First-principles data

Q: What does GAM give for the (110) surface of Ag5Ga4 in I4/mmm (14.0 Å film)?
A: The theoretical band gap is 0.00 eV.